DFT results

We ran GGA-PBEsol on C substituting for P in BaGaP2O8 (P-3) (1 in 6) and found that its ΔE<sub>sub</sub> is 6.01 eV.
When Se substituting for P in a sheet of GeP (1 in 24) is calculated with r²SCAN+SOC (remark: doubtful: it includes the strain energy of another functional's geometry), the ΔE<sub>sub</sub> is 0.68 eV.
When the Cl<sub>Se</sub> defect (4-fold site) in Al1 Se8 W4 (F-43m) (substitution level 1/16) is calculated with mBEEF (remark: doubtful: it includes the strain energy of another functional's geometry), the ΔE<sub>sub</sub> is -0.10 eV.
When the Co<sub>Rh</sub> defect in Ge2 Pt1 Rh1 (Pmn2<sub>1</sub>) (substitution level 1/8) is calculated with r²SCAN, the ΔE<sub>sub</sub> is 1.19 eV.
We ran HSE on the Si<sub>Pt</sub> defect (site 2 of 2) in Ni3Ti-type TiPt<sub>3</sub> (substitution level 1/24) and found that its ΔE<sub>sub</sub> is 0.78 eV.
We ran r²SCAN on Au substituting for Nb in Nb3In (Pm-3n) (1 in 24) and found that its ΔE<sub>sub</sub> is -0.46 eV.
We ran GGA-PBEsol on the Sr<sub>La</sub> defect in Ba1 Cu1 La1 Se3 (Pnma) (substitution level 1/8) and found that its ΔE<sub>sub</sub> is 1.48 eV.
When the Al<sub>Si</sub> defect in tetragonal yttrium disilicide (substitution level 1/20) is calculated with DFT-LDA (remark: doubtful: it includes the strain energy of another functional's geometry), the ΔE<sub>sub</sub> is -0.10 eV.
We ran BEEF-vdW on the Au<sub>Cu</sub> defect in Cu1 Mg1 O2 (Cmme) (substitution level 1/8) (remark: doubtful: it includes the strain energy of another functional's geometry) and found that its ΔE<sub>sub</sub> is 2.22 eV.
We ran PET-OMat-S+D3(BJ) (machine-learned potential) on Sn substituting for In (site 1 of 4) in In4Se3S (R3m) (1 in 16) and found that its ΔE<sub>sub</sub> is 0.66 eV.
We ran GGA-PBEsol on the Ag<sub>Pd</sub> defect (4-fold site) in Al2 La1 Pd2 (P4/nmm) (substitution level 1/16) and found that its ΔE<sub>sub</sub> is 1.19 eV.
When Ti substituting for Si in In2Si2O7 (C2/m) (1 in 6) is calculated with r²SCAN+rVV10, the ΔE<sub>sub</sub> is -0.21 eV.
We ran PET-OMat-S (machine-learned potential) on the Bi<sub>Mg</sub> defect (site 1 of 3) in Mg3 O8 Sc2 Si1 (Cm) (substitution level 1/6) and found that its ΔE<sub>sub</sub> is 5.59 eV.
When the Pb<sub>Bi</sub> defect in Bi1 Pt1 Se1 (P2<sub>1</sub>3) (substitution level 1/8) is calculated with r²SCAN, the ΔE<sub>sub</sub> is -0.22 eV.
When the Mg<sub>Ti</sub> defect in Ga1 In1 Pd2 Ti2 (P-6m2) (substitution level 1/12) is calculated with SevenNet-l3i5 (machine-learned potential), the ΔE<sub>sub</sub> is 0.24 eV.
When the Zn<sub>In</sub> defect (next to 4 Ag and 8 Ti) in Ag1 In3 Ti4 (Fmmm) (substitution level 1/12) is calculated with PET-OMAD-S (machine-learned potential), the ΔE<sub>sub</sub> is 0.35 eV.